Calculated properties

Formula & Space group & System & Method & Remark & Result \\
\hline
B2 PdCu & Pm-3m & Si substituting for Cu, 25% Si & DFT-r2SCAN & - & DOS within ~0.4 eV of EF 0.367 states/eV per atom \\
(110) La2Rh2Au surface & Cmmm & 11.4 Å film & HISS & doubtful: it includes the strain energy of another functional's geometry & surface energy γ 1.13 J/m² \\
CePdGa6 & P4/mmm & Ge(Ga) (next to 5 Ga), 1 in 24 & DFT-PBEsol & - & energy of substitution 0.19 eV \\
Ga5AlSb6 & Pmm2 & Si(Al), 1 in 4 & DFT-r2SCAN & doubtful & energy of substitution 1.45 eV \\
LiMoS2 & P-1 & N(S) (site 3 of 4), 1 in 24 & DFT-PBEsol & - & energy of substitution 2.22 eV \\
In3Ga5P2Sb6 & Pmm2 & S substituting for P (next to 2 Ga and 2 In), 1 in 4 & DFT (LDA) & - & calculated energy separation between the highest filled and lowest empty states 0.000 eV \\
Ra2MgSb2 & Ibam & Sn(Sb), 1 in 12 & DFT-PBEsol & doubtful: it relaxed to a cell whose proportions differ from the given one's by over 8% & net spin magnetisation per cell 1 Bohr magnetons; maximum atom-resolved spin moment 0.207 Bohr magnetons \\
LiTlZnSe2 & P3m1 & As substituting for Se (next to 1 Li and 3 Zn), 1 in 12 & DFT-HSE06 & - & calculated energy separation between the highest filled and lowest empty states 0.000 eV \\
La2Rh2In3 & C2/m & - & DFT-r2SCAN & - & unit-cell edge length a 10.30 Å; unit-cell edge length b 4.506 Å; c 7.673 Å; volumetric mass density 8.377 g cm⁻³; nearest-neighbor distance averaged over all atoms 2.802 Å; lattice angle β of the conventional cell 112.9 degrees \\
ScHfCuGa & F-43m & (110) surface, 4.6 Å film & vdW-DF & - & DOS within ~0.2 eV of EF 1.552 states/eV per atom; maximum atom-resolved spin moment 0.000 Bohr magnetons \\
ZrPd2Si2 & Cmc21 & (010) surface, 5.6 Å film & HSE12s & doubtful: it includes the strain energy of another functional's geometry & surface energy γ 1.91 J/m² \\
(100) CaZn2AlSi surface & I-4m2 & 6.0 Å film & DFT-PBEsol & - & DOS within ~0.2 eV of EF 0.459 states/eV per atom \\
MgGaAlSe2TeS & P1 & - & DFT-PBEsol & - & volume per atom 25.8 Å³/atom \\
AuSn5P4 & I4/mmm & (001) surface, 13.8 Å film & r2SCAN+SOC & - & calculated band-gap energy 0.00 eV \\
titanium(II) sulfide (TiS) & P-6m2 & I(S), 1 in 27 & DFT-PBEsol & - & energy of substitution 3.64 eV \\
(110) V3SiC surface & Cmcm & 11.5 Å film & vdW-DF2 & - & work function φ 4.21 eV \\
SrRuIrO6 & P312 & - & MACE-MPA-0 (machine-learned potential) & - & volume per atom 14.6 Å³/atom \\
D03 Fe3Ga & - & Sn(Ga), 12.5% Sn & MS1 & - & DOS within ~0.4 eV of EF 0.722 states/eV per atom; DOS spin polarization near EF -41.23 %; net spin magnetisation per cell 57.1 Bohr magnetons; maximum atom-resolved spin moment 2.529 Bohr magnetons \\
MgCd5SeTe5 & Pm & - & DFT-HSE06 & - & calculated largest gap near EF 1.659 eV; calculated energy separation between the highest filled and lowest empty states 1.659 eV \\
orthorhombic BaSi2 & Pnma & F substituting for Si (site 1 of 3), 3.12% F & DFT-PBEsol & - & net spin magnetisation per cell 1 Bohr magnetons \\
Zr3NiCu2Al3 & P-62m & - & EAM (force field) & without LO-TO splitting & highest Γ-point phonon frequency 348 cm⁻¹ \\
(110) LaTa2Ru3 surface & P4/mmm & 6.6 Å film & DFT-r2SCAN & - & nearest-neighbor distance averaged over all atoms 2.703 Å; geometric slab thickness excluding atomic radii 5.620 Å; shortest interatomic distance d_min 2.541 Å \\
Y2Ni4GaGe3 & P-4m2 & - & DFT-HSE06 & - & volume per atom 15.8 Å³/atom \\
La2Pd2Bi & P4/mbm & neutral Bi(Pd), 30-atom cell & DFT-PBEsol & - & DOS within ~0.4 eV of EF 0.565 states/eV per atom \\
SrGaAlSe4 & P4/nbm & (100) surface, 15.3 Å film & r2SCAN+D3(BJ)-ATM & - & calculated lowest direct bandgap 2.579 eV \\
Ni3AgAl2 & P4/mmm & - & DFT-r2SCAN & - & elastic stiffness constant C33 192.8 GPa; elastic stiffness constant C44 109.0 GPa; ν_VRH 0.315; longitudinal wave speed cL in a polycrystal 5.796 km/s; aggregate shear-wave velocity VS 3.012 km/s; θD^el 433.6 K \\
V6AlFeN2 & Amm2 & - & MACE-MPA-0 (machine-learned potential) & - & Voigt–Reuss–Hill shear modulus 61.40 GPa; isotropic Young's modulus in the Voigt–Reuss–Hill (VRH) scheme 165.0 GPa; maximum zone-centre vibrational frequency of the computational cell 527.8 cm⁻¹; energy relative to the composition-weighted average of V3FeN and V3AlN in their Cmcm forms 25.37 meV atom⁻¹; ν_VRH 0.343; longitudinal wave speed cL in a polycrystal 6.583 km/s \\
Al3In2As2Sb3 & Cm & - & vdW-DF2 & - & directionally averaged hole effective mass (harmonic mean) 0.084 mₑ \\
NbTi5C6 & P2/m & - & TM & - & DOS within ~0.4 eV of EF 0.213 states/eV per atom \\
(010) GaAl4AsSb4 surface & Imm2 & 10.7 Å film & DFT-r2SCAN & - & electron affinity (EA) 4.11 eV \\
Heusler NbRu2Al & - & Ag(Al), 25% Ag & DFT-r2SCAN & - & DOS within ~0.4 eV of EF 0.516 states/eV per atom \\
Hf3Zn3N & Fd-3m & Sb(Hf), 1 in 12 & r2SCAN+SOC & - & DOS within ~0.4 eV of EF 0.481 states/eV per atom \\